chalcopyrite ZnGeAs2 (I-42d), Se substituting for Ge, 1 in 8
functional: DD-RSH-CAM
computed maximum gap around the Fermi energy: 0.389 eV
computed HOMO-LUMO gap: 0.389 eV
measured: undoped ZnGeAs2 (chalcopyrite, I-42d): band gap 1.15 eV (at Γ)

Hg3S2Se2Zn (Pmm2, orthorhombic), neutral vacant Se site (Va_Se), 32-atom host supercell
functional: r2SCANh+SOC
computed maximum gap around the Fermi energy: 1.350 eV
computed HOMO-LUMO gap: 1.350 eV

ZnTiN2 (I-42d)
functional: RS-DDH
computed maximum gap around the Fermi energy: 2.703 eV
computed HOMO-LUMO gap: 2.703 eV

Ge9Si7 (P3m1, trigonal), substitutional In on the Ge site (In_Ge) (site 6 of 9), site fraction 1/27
functional: HSE06
computed maximum gap around the Fermi energy: 0.350 eV
computed HOMO-LUMO gap: 0.000 eV

rock salt yttrium nitride (Fm-3m, cubic), substitutional As on the N site (As_N), site fraction 1/27
functional: DD-RSH-CAM
computed maximum gap around the Fermi energy: 0.857 eV
computed HOMO-LUMO gap: 0.857 eV
measured: undoped YN (Fm-3m): band gap 1.5 eV

Pt2AgSe4 (P2/m)
functional: HSE06
computed maximum gap around the Fermi energy: 0.691 eV
computed HOMO-LUMO gap: 0.691 eV

yttrium gallium aluminum nitride (YGa2AlN4) (Pmm2, orthorhombic)
functional: HSE06
computed maximum gap around the Fermi energy: 2.815 eV
computed HOMO-LUMO gap: 2.815 eV

silver gold sulfide (AgAuS2) (P21/c, monoclinic)
functional: HSE06
remark: doubtful: the k-points may have missed a band edge, or a crossing of bands
computed maximum gap around the Fermi energy: 1.194 eV
computed HOMO-LUMO gap: 1.194 eV

cesium rubidium iodide (CsRb4I5) (R-3m, rhombohedral)
functional: HSE06
computed maximum gap around the Fermi energy: 4.793 eV
computed HOMO-LUMO gap: 4.793 eV

AlGa7Se4Te4 (P3m1, trigonal), substitutional Pb on the Ga site (Pb_Ga) (site 5 of 7), site fraction 1/21
functional: r2SCAN+D3(BJ)
computed maximum gap around the Fermi energy: 0.632 eV
computed HOMO-LUMO gap: 0.000 eV

RbPO₃ (P2₁/c), K replacing Rb, site fraction 1/8
functional: RS-DDH
computed maximum gap around the Fermi energy: 9.446 eV
computed HOMO-LUMO gap: 9.446 eV

GeO8Sn3 (Cm, monoclinic), neutral vacant Sn site (Va_Sn) (site 2 of 3), 36-atom host supercell
functional: HSE06
remark: doubtful
computed maximum gap around the Fermi energy: 1.242 eV